Calculated properties

Q: What does rev-vdW-DF2 on r2SCAN+rVV10 geometries give for one Ar atom in ZrSiO4 in non-crystalline form (guest in the most stable position of one cell, its centre 2.42 Å from the nearest atom of the empty glass, nearest guest–host pair Ar–O at 2.74 Å) (remark: not checked against measurements; a learned potential made the glass)?
A: The solution energy (relative to the free gas, negative if bound) is 0.40 eV.

Q: What does r²SCAN give for a Si dangling bond with three N back-bonds plus an added H atom near the interface between Si3N4 and GaN(1-100) (5.0 Å from interface 2 on the amorphous Si3N4 side) (remark: one site in one model; a lower structure may be missing; not checked against measurements)?
A: The E_bind(H) (isolated-atom reference, exothermic positive, EF = E_CBM of GaN) is 3.25 eV.

Q: What does r²SCAN give for Y,W-codoped polar orthorhombic HfO2 (Pca2₁) with 12.5% Y and 6.25% W on the cation sites (mechanically free, single Hf26Y4W2O64 SQS, monodomain, long axis as 1, polarization as 3, sign of P taken from the fluorite reference) (remark: not checked against measurements)?
A: The elastic stiffness C44 is 86 GPa, the elastic stiffness C55 is 73 GPa and the elastic stiffness C66 is 112 GPa.

Task: estimate the r2SCAN+rVV10//rev-vdW-DF2 result for cyclo[C(CH2)CHCHCHCH] adsorbed on Rh(100) (remark: the same calculation in rev-vdW-DF2 missed its lab check).
Answer: E_ads (negative if bound) -4.57 eV and formation energy relative to CH4(g) and H2(g) 4.26 eV

Task: estimate the r2SCAN+rVV10 result for the reaction GaCH3(g) + H* → GaH(CH3)* (insertion in a surface bond) at a surface Si atom on H-covered Si(111) (lateral cell area of 1.15 nm²) (remark: not checked against measurements).
Answer: activation barrier relative to the adsorbed state 0.46 eV, transition-state energy relative to the separated reactants 0.12 eV, reverse barrier 1.44 eV and energetic span δE, max(Ej − Ei) with state j after state i 0.46 eV

Q: What does rev-vdW-DF2 give for the CH3 adsorbate on the Ru(10-15) slab with a pre-existing adlayer of 1.8 Cp rings/nm² (lateral cell area: 1.69 nm²) (remark: this method missed its lab check on clean surfaces)?
A: The E_ads (negative if bound) is -2.68 eV.

Task: estimate the r²SCAN result for an excess chlorine atom in a-W2C (one simulation box, in the deepest energy well, surrounded by W at 2.36, 2.37, 2.45 and 2.50 Å) (remark: a most stable site has a host atom moved to another place, and a lower one may have been missed; a learned potential made the glass).
Answer: frequency of the lowest of three localized Cl vibrations with the host held fixed 227 cm-1, vibrational wavenumber of Cl in the frozen host (intermediate of three modes) 292 cm-1 and ω_max of the three Cl vibrational modes in the frozen-host approximation 422 cm-1

Task: estimate the optB88-vdW on rev-vdW-DF2 geometries result for an ordered monolayer of the thiol C6H6S (R-SH → RS* + H*, R = phenyl, H* on a surface anion) on uncovered β-Ga2O3 (010) surface (remark: this kind of calculation missed its lab check).
Answer: surface coverage that minimizes the energy per molecule (out of 1.46, 2.91 and 4.37) 1.46 molecules/nm²

Task: estimate the DD-r2SCAN result for a vanadium atom occupying a B lattice site in BN [F-43m] (net spin moment: 2 μB for charge 0, 3 μB for charge -1).
Answer: (0/-) level relative to the valence band maximum 5.88 eV and (0/-) level's depth below the conduction band minimum 0.80 eV

Task: estimate the CCSD(T) with measured sublimation enthalpies and rev-vdW-DF2's formation energy of the solid result for the reaction Ru(EtCp)2(g) + 5/6 [AlH(CH3)2]3(g) → RuAl(s) + 3/2 AlH2(CH3)(g) + 2 cyclo[C(CHCH3)CHCHCHCH](g) + 7/4 C2H4(g) + 5/2 H2(g).
Answer: ΔrH(298 K) 5.49 eV

Q: What does LAK on r2SCAN geometries give for an O atom (bonded to 2 In and 2 Zn; to 1 In and 3 Zn without the defect; 1.95 Å from the defect) at an O vacancy holding one H (charge -1; as H on metal; the missing O was bonded to 3 In and 2 Zn; nearest metals In at 1.8 Å, Zn at 2.1 Å, In at 2.3 Å, In at 2.8 Å and Zn at 2.9 Å) in In-Zn-O in the amorphous phase (In:Zn at. ratio 1:2) (remark: such values missed their lab check; a learned potential made the glass; it may ionize in a larger cell; metals trap two of the electrons, and in HSE06 such forms are almost never as stable as charge +1)?
A: The ¹⁷O quadrupolar coupling constant C_Q is 0.91 MHz.

Q: What does PBEsol ΔSCF on r2SCAN+rVV10 geometries give for a C atom (bonded to 2 O, and to O of the surface) of intact adsorbed CO2 on hydroxyl-covered monoclinic HfO2(001) with a bridging OH density of 7.6 × 10¹⁴ cm⁻² (at a coverage of 0.95/nm²) (remark: not checked against measurements; a bond of the surface opens)?
A: The C 1s binding energy shift relative to C bonded to 2 O in gas-phase CO2 is -3.33 eV.

Q: What does r²SCAN give for an Ag atom occupying a Si lattice site in 3C-SiC [F-43m] (net spin moment: 2 μB for charge -1, 1 μB for charge -2) (remark: the spin is unsure; one charge would lose its carrier to a band; such values missed their lab check)?
A: The effective phonon energy ħΩ in charge state -1, along the -1/-2 configuration coordinate is 54 meV, the structural relaxation energy of the q = -2 state from the atomic positions of the q = -1 state is 0.22 eV, the dimensionless Huang–Rhys coupling constant S for the defect relaxing in charge state -2 from its charge -1 geometry is 3.2 and the effective phonon energy ħΩ in charge state -2, along the -1/-2 configuration coordinate is 56 meV.

Q: What does GGA-PBEsol give for the band of the symmetric N-H stretch of hydrogen-bonded NH2 bonded to Ru and Si (one mode per cell) at the reacting site after the step Ru(chd)(CO)3 → Ru(chd)(CO)2* + CO (chd = 1,3-cyclohexadiene) on β-Si3N4(0001) (NH2: 6.0 nm⁻², NH: 6.0 nm⁻²) (A_cell = 1.5 nm²) (remark: not checked against measurements; the product may have lower forms)?
A: The IIR per cell (E ⊥ surface) is 29 km/mol.

Task: estimate the rev-vdW-DF2//r2SCAN+rVV10 result for the ligand transfer F* + CH3COOH → CH3COO* + HF, which hands CH3COO to a top Zr atom (originally bonded to 6 F) on β-ZrF4(100) (1.54 nm² cell) (remark: not checked against measurements).
Answer: E_ads of the reactant prior to reaction (more negative = stronger binding) -1.48 eV, reaction energy from the separated reactants to the adsorbed products, before desorption -0.49 eV and net reaction energy including product desorption, relative to the separated reactants, for the lowest-energy surface form found -0.52 eV

Task: estimate the r2SCAN+rVV10 result for the etch step (*Ge)GeH(OH)2 + HF(g) → *GeH + GeHF(OH)2(g) (HF breaking the last Ge-Ge back bond) on Ge(111), with one H on each top Ge atom (1.25 nm² cell) (remark: its k-points omit Γ, so the gap may be too wide).
Answer: computed band gap of the thin slab before the reaction step, including surface states 1.49 eV, computed Eg of the thin slab at the TS, surface states included 1.49 eV and computed band gap Eg of the thin slab after reaction (surface states included, any gas-phase product removed) 1.49 eV